{"compound": "a-InGaO (In:Ga = 1:1)", "system": "O atom (bonded to 2 In and 1 Ga; 3.40 Å from the defect) at an O vacancy (charge +2; the missing O was bonded to 1 In and 2 Ga; nearest metals Ga at 1.8 Å, In at 1.9 Å, Ga at 2.9 Å, Ga at 3.2 Å and In at 3.7 Å)", "method": "HSE06 on r²SCAN geometries", "remark": "such values missed their lab check; a learned potential made the glass", "¹⁷O quadrupolar coupling constant C_Q [MHz]": 5.12}
{"compound": "CuAl2", "space_group": "I4/mcm", "system": "free-standing 1.1 nm thick (100) film, 11 atomic layers, both faces Al-terminated and cut 1.09 Å above the next Al layer, with 3.5 N atoms/nm² adsorbed in an ordered layer on the top face, 300 K, current along [001], by projection on atomic spheres", "method": "r²SCAN", "remark": "partly reconstructed from the ideal cut", "ballistic conductance projected onto the N adsorbate, normalized to the total [%]": 4.2, "ballistic conductance projected onto layer 1 from the top (Al), normalised to the total [%]": 7.6, "ballistic conductance projected onto layer 2 from the top (Al), normalised to the total [%]": 4.5, "ballistic conductance projected onto layer 3 from the top (Cu), normalised to the total [%]": 16.5, "ballistic conductance projected onto layer 4 from the top (Al), normalised to the total [%]": 5.9, "ballistic conductance projected onto layer 5 from the top (Al), normalised to the total [%]": 6.6}